Simulation summary

According to SevenNet-l3i5 (machine-learned potential), Ag2Cu5 in I4/mmm (started as I4/mmm) (remark: without LO-TO splitting) has a maximum zone-center phonon frequency (no LO-TO splitting) of 233 cm^-1.
According to EAM (force field), orthorhombic Ti6Co5Cu in #71 has a bulk elastic modulus of 126 GPa.
At the HSE level, tetragonal SrCaTe4 in #125 (-0.8% uniaxial deformation along [110]) shows an average strain perpendicular to the loading direction of 0.111 %.
According to DFT-LDA, SbICl6 in P-421m (remark: doubtful: it includes the strain energy of another functional's geometry) has an enthalpy of formation of -0.63 eV/atom.